Computed values

InAl$_2$GaAsSb$_3$ in Pm, monoclinic | r2SCAN | density 4.871 g/cm³ | mean distance to the nearest neighbour 2.592 Å | lattice constant a 7.519 Å | lattice constant b 4.333 Å | lattice constant c 7.530 Å | β of the conventional cell 109.4 °
AuGeBi in P3m1, trigonal | BEEF-vdW | density of states within about 0.4 eV of the Fermi level 0.532 states/eV per atom